Computed values

With r²SCAN with semicore states, we obtain for a Ga atom (bonded to 4 O at 1.78 to 1.94 Å) in amorphous InGaZnO4 cooled from the melt at 270 K/ps (defect-free, quenched sample 3) (remark: such values missed their lab check; a learned potential made the glass) a quadrupole coupling C_Q of ⁷¹Ga of -27.7 MHz.
With LDA, we obtain for wurtzite AlN with Be on 4.17% of the cation sites and O on 4.17% of the anion sites (stress-free, one quasi-random Al46Be2N46O2 cell) a longitudinal sound speed along c at open circuit of 10.97 km/s.
With r2SCAN, we obtain for wurtzite AlN with Sc on 27.1% of the cation sites ((0001) film at -1% biaxial strain, one quasi-random Al35Sc13N48 cell) (remark: not checked against measurements) a lattice constant a of 3.199 Å and a lattice constant c of 5.071 Å.
Calculations on Na_Ta substitutional defect in amorphous Ta50C25N25 (mean over sites) with r2SCAN (remark: a learned potential made the glass) yield a Bader charge of Na of 0.79 e, a Bader volume of Na of 6.5 Å³, a magnetic moment of Na of 0.0 μB and a distance from Na to its nearest atom of 2.18 Å.